gaseous SbMe2(NEt2)⁺, doublet, cation of: (diethylamido)dimethylantimony by ωB97X-D3(BJ) -> r(Sb-C) (center to ligand) 2.123 Å, distance between Sb and N 2.111 Å, C–Sb–C angle 97 degrees, bond angle ∠(C–Sb–N) 94 degrees